First-principles data

Within HSE, Ga on Al's site next to interstitial H in α-Al2O3 in R-3c (charge 0, spin 1/2, about C3 symmetry, nucleus: O with 3 Al at 1.85 to 1.95 Å, 1 Ga at 1.93 Å and 1 H at 2.07 Å, 2.07 Å from the atom with the most spin, mean of 3 alike) (remark: this charge is never the stable one) is found to have a p-orbital spin population in the atom's PAW sphere of 0.052 electrons.